crystal	space group	method	optical reflectivity at a wavelength of 589 nm [%]	real refractive index (589 nm)	589 nm extinction coefficient	real refractive index (193 nm)	193 nm extinction coefficient
ordered CuSe<sub>0.5</sub>Te<sub>0.5</sub>	I-42d	r2SCAN	80.12	0.299	2.083	1.580	1.711